First-principles data

formula; symmetry; method; calculated smallest direct band-gap energy Eg,dir [eV]
ZnCdSb3As; No. 76; HSE06; 0.98